When tetragonal Bi2CoLa4 (space group I4/mmm) is calculated with SevenNet-l3i5 (machine-learned potential) (remark: without LO-TO splitting), the highest zone-center phonon is 140 cm⁻¹.
When the orthorhombic Zn8Pt2Mn(010) surface (space group Immm) (10.5 Å thick) is calculated with r2SCAN+rVV10 (remark: not the ground state), the density of states within about 0.2 eV of the Fermi level is 0.328 states/eV per atom and the largest spin moment on one atom is 4.093 μB.
When the V_Pd (q = 0) defect in tetragonal PdCs2H2 (space group I4/mmm) (pure-element reservoirs, 25-atom supercell) is calculated with PBEsol, the formation energy is 0.85 eV.
We ran WC on Rb substituting for Sr (10-fold site) in Sr3TiO5 (space group I4/mcm) (1 in 12) (remark: doubtful: it includes the strain energy of another functional's geometry) and found that its substitution energy is 3.50 eV.
When the hexagonal InRuLa(10-10) surface (space group P-62m) (19.3 Å thick) is calculated with PBEsol, the density of states within about 0.2 eV of the Fermi level is 0.679 states/eV per atom.
We ran r²SCAN on Ba2Pd3AgSb4 (space group P-4m2) and found that its lattice constant a is 4.800 Å and its lattice constant c is 10.89 Å.
When the rhombohedral cadmium monosulfide(11-20) surface (space group R3m) (4.1 Å thick) is calculated with HSE06, the surface energy is 0.32 J/m².
We ran PBEsol on Sr2As5P (space group Cm) and found that its reflectance at 589 nm is 44.64 %, its refractive index at 589 nm is 4.337, its extinction coefficient at 589 nm is 1.689, its refractive index at 193 nm is 1.408 and its extinction coefficient at 193 nm is 2.336.
When Mn substituting for Rh in RhTeBr (space group P3m1) (1 in 9) is calculated with PBE0, the calculated gap between filled and empty levels is 0.000 eV, the net spin moment of the cell is 4 μB and the largest spin moment on one atom is 4.366 μB.
When a sheet of Ga2SeS (space group R3m) (2 layers) is calculated with HSE06@PBE, the calculated band gap is 2.56 eV.
When the (100) surface of InAlS2 (space group I4/mcm) (11.7 Å film) is calculated with r²SCAN, the mean distance to the nearest neighbour is 2.388 Å, the distance between the film's outermost nuclei is 10.11 Å and the shortest distance between two atoms is 2.256 Å.
We ran LDA on the (101) surface of Ag4Al (space group I4/m) (10.2 Å film) and found that its work function is 4.61 eV.
We ran HSEsol+SOC on orthorhombic Al4Co2TaTi (space group Pmm2) and found that its density of states within about 0.4 eV of the Fermi level is 0.265 states/eV per atom.
We ran HSE06 on a (001) film of GaAg6Au5 (film thickness ca. 12 Å, Miller indices {110} in the underlying tetragonal lattice, In substitution at the outermost Ag positions) and found that its calculated band gap is 0.00 eV.
When the Li_Ni defect in tetragonal Al4NiPtRu2 (space group P4/mmm) (1 in every 4 substituted) is calculated with PBEsol+DMFT, the largest lasting moment of a d shell in the paramagnet is 0.047 μB and the largest instantaneous moment of a d shell is 1.352 μB.
We ran r²SCAN on the (10-10) surface of CeAgPb (space group P63mc) (8.4 Å film) (remark: doubtful: it includes the strain energy of another functional's geometry) and found that its surface energy is 1.11 J/m².
When a (001) film of TiNa2O3 (~8 Å thick) is calculated with HSE06, the electron affinity is 1.21 eV.
When the In_Tl defect in trigonal GaHgTlF6 (space group P312) (25% In-doped) is calculated with HISS, the calculated widest gap near the Fermi level is 3.763 eV and the calculated gap between filled and empty levels is 3.763 eV.
We ran r2SCANh on the Se_Br defect in orthorhombic PdTl2Cl3Br (space group Amm2) (1 in every 4 substituted) and found that its calculated gap between filled and empty levels is 0.910 eV, its net spin moment of the cell is 1 μB and its largest spin moment on one atom is 0.451 μB.
When a sheet of monoclinic Mo2WS4Te2 (space group Cm) (1L) is calculated with r2SCAN+rVV10, the ionization energy is 5.42 eV.
We ran r²SCAN on the tetragonal IrMnHf2(110) surface (space group P4/mmm) (9.0 Å thick) and found that its surface energy is 1.93 J/m².
When monoclinic Rh4Co4Cr (space group Cm) is calculated with MS-PBEl, the density of states within about 0.4 eV of the Fermi level is 1.116 states/eV per atom, the spin polarisation near the Fermi level is -7.73 % and the largest spin moment on one atom is 1.930 μB.
We ran PBEsol on tetragonal ordered Mg0.5Cd0.25Zn0.25O (space group I-42m) (remark: without LO-TO splitting) and found that its highest zone-center phonon is 517 cm⁻¹.
We ran r²SCAN on a neutral La-on-Al antisite (4-fold site) in LaGaAl3 (space group I4mm) (45-atom cell) and found that its density of states within about 0.4 eV of the Fermi level is 0.445 states/eV per atom.